TiSi3VC5 in P3m1 (on the lattice of TiSi3TaC5) was studied in LAK, where its average DOS within approximately ±0.2 eV of the Fermi level equals 0.204 states/eV per atom, its spin polarization P close to the Fermi level equals -42.04 % and its highest spin magnetic moment among all atomic sites equals 0.487 Bohr magnetons. ordered Sr0.25Ca0.75Cu in P3m1, no. 156 (+2% uniaxial deformation along [1-100]) was studied in PET-OMAD-S (machine-learned potential), where its energy relative to the unstrained structure equals 1.583 meV atom⁻¹ and its σ (uniaxial, tension positive) equals 0.944 GPa. WNb2Cr2N5 in Imm2, no. 44 was studied in DFT-PBEsol, where its V/N equals 10 A^3/atom. DyPtSb in I-4m2, no. 119 was studied in DFT-PBEsol, where its magnetization M equals 0.0 Bohr magnetons per atom. Ta5VPt2 in P-4m2, no. 115 was studied in MACE-MPA-0 (machine-learned potential), where its wavenumber of the lowest-lying optical phonon at the Brillouin zone centre (negative if imaginary) equals 75.76 1/cm. Within PET-MAD-S 1.6+D3(BJ) (machine-learned potential), CClN in P4/nmm, no. 129 is found to have a wavenumber of the lowest-lying optical phonon at the Brillouin zone centre (negative if imaginary) of 67.36 1/cm. Within DFT (LDA), CsHI2 in I4/mcm, no. 140 (-1.5% uniaxial deformation along [100]) is found to have a V/N of 37 A^3/atom. Within PET-OMat-S (machine-learned potential), Li3RhH6 in C2/m, no. 12 is found to have a ΔE_f of -0.4 eV atom⁻¹. Within OFR2, MgYAu2 in P6_3/mmc, no. 194 is found to have an average DOS within approximately ±0.2 eV of the Fermi level of 0.619 states/eV per atom. Ca2ZnSeO6 in R3, no. 146 (lattice fixed to that of Ca2ZnWO6) was studied in DFT-PBEsol, where its C33 equals 50.16 GPa, its C44 equals 25.27 GPa, its Poisson's ratio (Hill) equals 0.279, its aggregate compressional wave velocity V_P equals 4.487 km/s, its polycrystalline shear wave velocity equals 2.485 km/s and its Debye temperature (elastic) equals 361.4 K. RbScTe2 in P6_3/mmc, no. 194 was studied in evGW@r2SCAN, where its theoretical VBM–CBM gap equals 2.6 eV. Y5Ti3N8 in R-3m, no. 166 was studied in TM, where its average DOS within approximately ±0.4 eV of the Fermi level equals 0.277 states/eV per atom.